{"formula": "ZrW4Mo5", "sg": "P4/mmm, #123", "case": "(101)-oriented surface, 6.2 Å film", "xc": "r²SCAN", "work function [eV]": 3.86}
{"formula": "BaMg2S3", "sg": "Immm", "case": "(010) surface, 5.2 Å film", "xc": "HSE06", "ionization potential [eV]": 6.02}
{"formula": "AuSnAs", "sg": "P1, #1", "case": "neutral V_Sn, 36-atom cell", "xc": "r²SCAN", "calculated gap between filled and empty levels [eV]": 0.000}
{"formula": "Sr2CaBN3", "sg": "P4/mmm", "case": "(110) surface, 5.2 Å film", "xc": "HSE06", "mean distance to the nearest neighbour [Å]": 1.910, "distance between the film's outermost nuclei [Å]": 2.739, "shortest distance between two atoms [Å]": 1.353}
{"formula": "orthorhombic germanium selenide", "case": "Bi_Se, 1 in 16", "xc": "rVV10", "substitution energy [eV]": 1.72}
{"formula": "pyrite-type tin dioxide", "sg": "Pa-3, #205", "case": "Y_Sn, 1 in 8", "xc": "r²SCAN", "lattice constant a [Å]": 5.159, "mean distance from the doped site to its 6 nearest neighbours [Å]": 2.255, "change in volume per atom [%]": 3.394}
{"formula": "SrMg2F6", "sg": "P-31m, #162", "xc": "PBEsol", "remark": "without LO-TO splitting", "highest zone-center phonon frequency [cm⁻¹]": 461}
{"formula": "MgAg2TiS4", "sg": "I-4", "xc": "LDA", "calculated smallest direct gap [eV]": 1.680}
{"formula": "Ti3Al7", "sg": "C2/m, #12", "case": "(110)-oriented surface, 15.0 Å film", "xc": "PBEsol", "density of states within about 0.2 eV of the Fermi level [states/eV per atom]": 0.513}
{"formula": "NbPdSi", "sg": "Pnma, #62", "case": "Co_Pd, 1 in 8", "xc": "r²SCAN", "substitution energy [eV]": 0.29}
{"formula": "HfTiMoPd", "sg": "P4mm, #99", "xc": "PET-OMAD-S (machine-learned potential)", "lowest optical phonon at the zone centre (negative if imaginary) [cm⁻¹]": 107.3}
{"formula": "CaNbSi2O7", "sg": "C2, #5", "case": "neutral V_O (site 1 of 4), 33-atom cell, from the pure elements", "xc": "MACE-MPA-0 (machine-learned potential)", "formation energy [eV]": 5.58}